First-principles data

Crystal & Space group & Theory & Remark & Maximum zone-center phonon frequency (no LO-TO splitting) [cm⁻¹] \\
\hline
orthorhombic Nb$_5$Si & Cmmm, No. 65 & PET-OMAD-S (machine-learned potential) & without LO-TO splitting & 285 \\